Calculated properties

Compound, Symmetry, System, Method, Result
Al₈CoCuRu₂, "P4/mmm, No. 123", "neutral Cu antisite on the Al site, 24-site supercell", r2SCAN, density of states within about 0.4 eV of the Fermi energy 0.320 states/eV per atom
Br₄Na₂Zn, "Pnma, No. 62", "neutral Br vacancy (site 1 of 3), 28-site supercell, all Δμ = 0 relative to the elemental phases", PBEsol, ΔEf 3.45 eV